[r2SCAN] PdNi₂ (No. 139): density of states within about 0.2 eV of the Fermi energy = 1.193 states/eV per atom, ⟨v_F⟩ = 3.212 10⁵ m/s, spin polarization ratio near the Fermi energy = -73.66 %, highest spin moment of any atom = 0.889 μ_B
[revPBE] Ta₂CS (No. 38), under biaxial strain of +2.4% in the (001) plane, other dimensions fixed: calculated VBM–CBM gap = 0.00 eV
[HSE06] YCd₄SbO₄ (No. 123), under an applied pressure of 2.5 GPa: calculated lowest direct bandgap = 0.755 eV
[PBEsol] hexagonal vanadium diboride: C13 = 132.9 GPa, C33 = 513.6 GPa, C44 = 242.8 GPa, isotropic Poisson ratio (VRH) = 0.166, longitudinal wave speed c_L in a polycrystal = 11.08 km s⁻¹, polycrystalline transverse sound velocity = 7.008 km s⁻¹
[PBEsol] L12 LaSn3 (Pm-3m): softest optical mode frequency at q = 0 (negative if unstable) = 60.05 cm^-1
[r2SCAN] ordered Mg₀.₅Cd₀.₅CuO₂ (No. 6), ordered Pm structure with 46% unlike-atom pairs: magnetization M = 0.24 μB per atom
[HSE06] HfNbTi₂O₈ (No. 65): calculated VBM–CBM gap = 0.00 eV
[PBEsol] LaTaN₂O (No. 69), uniaxially strained by +2% along [010], zero transverse strain (remark: doubtful): CBM effective mass = 0.35 m₀
[PBEsol] AuCu5Sn6 (P-3m1): bulk modulus = 95 GPa
[MEAM (force field)] MnFeCoNi5 (Pmm2), +2.4% biaxial strain in the (001) plane: average volume per atom = 11.5 Å³ per atom
[PET-OMat-S (machine-learned potential)] ordered Sc₀.₅Ga₀.₅N (No. 12): average volume per atom = 10.8 Å³ per atom
[PET-OMat-S (machine-learned potential)] Li2LaPb (Fm-3m): bulk modulus = 37 GPa